DFT results

Crystal & Space group & System & Theory & Remark & Result \\
\hline
MgPd2Ag6 & C2/m & (001) surface, 18.0 Å film & r²SCAN & - & calculated bandgap energy 0.00 eV \\
Sn$_{2}$Si$_{6}$C$_{7}$Ge & Cm & neutral Vac$_\text{Sn}$ (site 2 of 2), 32 atoms per supercell & r²SCAN-L & - & electronic DOS in a window of about ±0.4 eV centered on the Fermi energy 0.170 states/eV per atom \\
ScTaO4 & Pmn21 & (100) surface, 7.8 Å film & DFT-LDA & doubtful: it includes the strain energy of another functional's geometry & specific surface energy 0.67 J m⁻² \\
plutonium ruthenium boride (PuRuB$_{4}$) & Cmmm & - & GGA-PBEsol & not the ground state & lattice parameter along the a axis 7.317 Å; cell parameter along the b axis 9.370 Å; c 3.471 Å \\
(110) intermetallic Pt$_{2}$Pd surface & I4/mmm & film thickness 3.9 Å & r²SCAN & - & mean NN distance 2.691 Å; film thickness measured between the outermost atomic centers 2.018 Å; closest atom–atom distance 2.664 Å \\
ordered Rb$_{0.2}$Na$_{0.8}$I & C2/m & neutral Vac$_\text{I}$ (next to 4 Na and 2 Rb), 30-atom supercell, elemental reference states & HSE & doubtful: it includes the strain energy of another functional's geometry & formation energy E$_{f}$ 3.71 eV \\
ordered In$_{0.5}$Al$_{0.5}$As$_{0.375}$Sb$_{0.625}$ & Cm & - & r²SCAN+rVV10 & - & calculated largest E$_{g}$ near the Fermi energy 0.599 eV; calculated ε(lowest unoccupied) − ε(highest occupied) 0.599 eV \\
Nb5Ge & Cmmm & neutral Nb vacancy (site 1 of 3), 24-atom cell, Ge-rich & GGA-PBEsol & - & formation energy E$_{f}$ 1.39 eV \\
copper cadmium tin telluride (Cu$_{2}$CdSnTe$_{4}$) & I$\bar{4}$2m & Al$_\text{Cd}$, on 1 of 4 sublattice sites & r²SCAN & - & lattice parameter along the a axis 6.254 Å; c 12.33 Å; avg. dopant–NN distance (4 neighbors) 2.653 Å; ΔV$_{atom}$/V$_{atom}$ -0.365 % \\
ordered Si$_{0.75}$Ge$_{0.25}$C & Cm & - & HSEsol & doubtful: it includes the strain energy of another functional's geometry & E$_{mix}$ (ref. SiC and GeC, both P63mc) 9.608 meV atom⁻¹ \\
Cr2MoVO6 & R3 & neutral V vacancy, 40-atom cell & r²SCAN & - & electronic DOS in a window of about ±0.4 eV centered on the Fermi energy 0.239 states/eV per atom; spin polarization P close to the Fermi level -99.27 %; net μ$_{spin}$ per cell 8.998 μB; maximum local spin moment 2.687 μB \\
scandium zirconium silicide (ScZrSi) & P4/nmm & - & r²SCAN+rVV10 & - & heat of formation -0.69 eV atom⁻¹ \\
AuAs$_{2}$F$_{12}$ & P$\bar{1}$ & O$_\text{F}$ (site 5 of 6), on 1 of 24 sublattice sites & GGA-PBEsol & - & electronic DOS in a window of about ±0.4 eV centered on the Fermi energy 0.103 states/eV per atom \\
trigonal Cs$_{2}$I$_{6}$U & P-3m1 & - & GGA-PBEsol & - & cell volume per atom 44.6 Å^3/atom \\
TaMo$_{2}$CN$_{2}$ & P$\bar{6}$m2 & neutral Vac$_\text{Mo}$, 24 atoms per supercell & GGA-PBEsol & - & electronic DOS in a window of about ±0.4 eV centered on the Fermi energy 0.296 states/eV per atom \\
VNbO4 & C2/m & - & r²SCAN & - & cell volume per atom 12.7 Å^3/atom \\
(010) intermetallic SrCa$_{3}$Zn surface & Cm & film thickness 6.2 Å & r²SCAN & - & mean NN distance 3.146 Å; film thickness measured between the outermost atomic centers 5.010 Å; closest atom–atom distance 2.494 Å \\
(110) In$_{2}$HfCl$_{2}$Br$_{4}$ surface & C2/m & film thickness 11.7 Å & r²SCAN+SOC & doubtful: it includes the strain energy of another functional's geometry & specific surface energy 0.04 J m⁻² \\
Sr3Ga4 & Immm & (100) surface, 8.6 Å film & MACE-MPA-0 (machine-learned potential) & - & specific surface energy 0.66 J m⁻² \\
palladium tin telluride (Pd$_{6}$SnTe$_{2}$) & I4mm & (100) face, film thickness 8.0 Å & MACE-MPA-0 (machine-learned potential) & - & specific surface energy 0.81 J m⁻² \\
SrScAs & P4/nmm & (100) surface, 6.4 Å film & PET-OMat-S (machine-learned potential) & - & specific surface energy 0.66 J m⁻² \\
BaZrP2 & C2/m & - & PET-OMat-S (machine-learned potential) & - & cell volume per atom 25.1 Å^3/atom \\
(0001) hcp hafnium surface & P6$_{3}$/mmc & film thickness 15.0 Å & GGA-PBEsol & - & specific surface energy 1.89 J m⁻² \\
(100) ordered In$_{0.6}$Ga$_{0.4}$Sb surface & I$\bar{4}$m2 & film thickness 9.0 Å & r²SCAN & - & specific surface energy 0.47 J m⁻² \\